{"compound": "amorphous In-Ga-Zn oxide (In:Ga:Zn = 2:1:3)", "system": "O atom (bonded to 2 Ga and 2 Zn; 2.49 Å from the defect) at an O vacancy holding one H (charge +1; as H on metal; the missing O was bonded to 1 In, 1 Ga and 2 Zn; nearest metals Zn at 1.8 Å, Zn at 1.9 Å, In at 2.2 Å, Ga at 2.3 Å and Zn at 3.4 Å)", "method": "LAK on r2SCAN geometries", "remark": "such values missed their lab check; a learned potential made the glass", "¹⁷O NMR quadrupolar coupling parameter C_Q [MHz]": 3.66}
{"compound": "GaAl3P4", "space_group": "P-43m", "system": "Cr on Ga's site, an ordered alloy", "method": "hybrid DFT (HSE06)", "remark": "a charge may not be stable; this method missed its lab check", "q_min (lowest stable charge state) [e]": -2}